Computed values

NH3* + I* -> NH2* + HI* on Ru (0001)
functional: r2SCAN+rVV10//rev-vdW-DF2
remark: the same calculation in rev-vdW-DF2 missed its lab check; only an estimate, as no saddle converged; the top lies below the separated reactants or products
activation energy Ea (reference: reactants adsorbed separately): 2.30 eV

CHCCHCHCCH* + O* -> CHCCHCHCC* + OH* on Mo (111)
functional: r2SCAN+rVV10//rev-vdW-DF2
remark: the same calculation in rev-vdW-DF2 missed its lab check
activation energy Ea (reference: reactants adsorbed separately): 1.28 eV